r2SCAN+U predicts that NaFeF3 (Cmcm) has a one-dimensional rms displacement of Na atoms at 0 K of 0.069 Å, a one-dimensional rms displacement of Fe atoms at 0 K of 0.044 Å and a one-dimensional rms displacement of F atoms at 0 K of 0.065 Å.

r2SCAN predicts that β-Rb2C2O4 has a one-dimensional rms displacement of Rb atoms at 0 K of 0.052 Å, a one-dimensional rms displacement of C atoms at 0 K of 0.060 Å and a one-dimensional rms displacement of O atoms at 0 K of 0.075 Å.

r2SCAN predicts that PtS (P42/m) has a one-dimensional rms displacement of Pt atoms at 0 K of 0.028 Å and a one-dimensional rms displacement of S atoms at 0 K of 0.041 Å.

r2SCAN gives LiSr2ReN4 (P21/m) a one-dimensional rms displacement of Li atoms at 0 K of 0.084 Å, a one-dimensional rms displacement of Sr atoms at 0 K of 0.041 Å, a one-dimensional rms displacement of Re atoms at 0 K of 0.028 Å and a one-dimensional rms displacement of N atoms at 0 K of 0.060 Å.

r2SCAN gives Sr4CaF10 (I4/m) a one-dimensional rms displacement of Sr atoms at 0 K of 0.039 Å, a one-dimensional rms displacement of Ca atoms at 0 K of 0.048 Å and a one-dimensional rms displacement of F atoms at 0 K of 0.063 Å.

r2SCAN+rVV10 gives I-Cu2MoS4 (I-42m) a one-dimensional rms displacement of Cu atoms at 0 K of 0.050 Å, a one-dimensional rms displacement of Mo atoms at 0 K of 0.036 Å and a one-dimensional rms displacement of S atoms at 0 K of 0.054 Å.

r2SCAN gives BaGa4 (I4/mmm) a one-dimensional rms displacement of Ba atoms at 0 K of 0.039 Å and a one-dimensional rms displacement of Ga atoms at 0 K of 0.047 Å.

r2SCAN+U predicts that spinel CoFe2O4 (Fd-3m) has a one-dimensional rms displacement of Co atoms at 0 K of 0.040 Å, a one-dimensional rms displacement of Fe atoms at 0 K of 0.039 Å and a one-dimensional rms displacement of O atoms at 0 K of 0.052 Å.

r2SCAN predicts that HfH2S (R3m) has a one-dimensional rms displacement of Hf atoms at 0 K of 0.028 Å, a one-dimensional rms displacement of H atoms at 0 K of 0.128 Å and a one-dimensional rms displacement of S atoms at 0 K of 0.044 Å.

r2SCAN predicts that LaCuO3 (Pbcm) has a one-dimensional rms displacement of La atoms at 0 K of 0.032 Å, a one-dimensional rms displacement of Cu atoms at 0 K of 0.037 Å and a one-dimensional rms displacement of O atoms at 0 K of 0.057 Å.

r2SCAN predicts that rocksalt LiCl has a one-dimensional rms displacement of Li atoms at 0 K of 0.105 Å and a one-dimensional rms displacement of Cl atoms at 0 K of 0.059 Å.

r2SCAN gives MAX-phase Ti2GaC a one-dimensional rms displacement of Ti atoms at 0 K of 0.037 Å, a one-dimensional rms displacement of Ga atoms at 0 K of 0.046 Å and a one-dimensional rms displacement of C atoms at 0 K of 0.051 Å.